Simulation summary

Within r2SCAN+U+rVV10, Ga2VBr8 (C2/m) is found to have an average volume per atom of 30.2 Å³/atom.